Simulation summary

According to DFT (PBEsol), Fe₃Ti₂Zr (P4/mmm) has a lowest ω_opt(Γ) (< 0 if imaginary) of 98.08 cm^-1. At the DFT (PBEsol) level, the (110) surface of Ag₂CaTeSe₄ (Imma) (14.1 Å thick film) shows a surface formation energy of 0.30 J m⁻².